Calculated properties

TiW (Cmmm), (100) surface, 11.0 Å film | PBE | work function: 3.70 eV
MoNb₂W₂(100) slab (C2/m), 19.4 Å slab | PBEsol | density of states within about 0.2 eV of the Fermi level: 0.577 states/eV per atom